First-principles data

Task: estimate the r²SCAN+rVV10 result for the reaction SiH3(g) + H* → SiH4(g) (abstraction by a radical) at a surface C atom on H-covered (111) surface of diamond (0.88 nm² cell).
Answer: d(Si–H) at the TS (bond formed) 1.63 Å, TS bond length of the C–H bond that is cleaved 1.60 Å and lower-bound estimate of the transition structure's imaginary frequency 760 cm^-1